{"compound": "AgCu2MgO10Se2", "space_group": "P1, no. 1", "method": "r²SCAN", "stiffness coefficient c45 [GPa]": -6.1, "stiffness coefficient c46 [GPa]": 6.6, "stiffness coefficient c56 [GPa]": -4.1}
{"compound": "MgPt9Zn2", "space_group": "P4/mmm, no. 123", "method": "r²SCAN", "L* (CIELAB colour)": 85, "CIELAB a*": -4, "b* value": 1, "CIE 1976 a,b chroma": 4}